Calculated properties

| Crystal | Symmetry | Case | Method | Remark | E_f [eV] |
|---|---|---|---|---|---|
| triclinic V2AgO6 | P-1, #2 | neutral v_O center (site 3 of 3), 36-atom cell, from the pure elements | MS1 | doubtful: it includes the strain energy of another functional's geometry | 2.49 |
| CaIn5O8 | F-43m | neutral Ca vacancy, 56-atom cell, from the pure elements | DFT-LDA | doubtful: it includes the strain energy of another functional's geometry | 5.55 |
| tetragonal La12Y3Sc | P4/mmm, #123 | neutral Sc_Y center (site 1 of 2), 32-atom cell, from the pure elements | OFR2 | doubtful: it includes the strain energy of another functional's geometry | 0.17 |
| hexagonal Ti4SiC2Sb | P-6m2, #187 | neutral V_C center, 32-atom cell, from the pure elements | r²SCAN | - | 3.08 |
| tetragonal TiMoAl4 | I-4m2, #119 | neutral V_Al center (next to 8 Al and 4 Ti), 48-atom cell, from the pure elements | HSE | doubtful: it includes the strain energy of another functional's geometry | 1.87 |
| monoclinic In4Ga3AlP8 | Cm, #8 | neutral V_Ga center (site 1 of 2), 32-atom cell, from the pure elements | GGA-PBEsol | doubtful | 4.07 |
| trigonal Cd7ZnS5Se3 | P3m1, #156 | neutral Cd_i center, 48-atom cell, from the pure elements | GGA-PBEsol | - | 1.88 |
| tetragonal CaPbTi2O6 | P4mm, #99 | neutral Ca_Ti center (site 2 of 2), 40-atom cell, from the pure elements | DFT-LDA | doubtful: it includes the strain energy of another functional's geometry | 6.13 |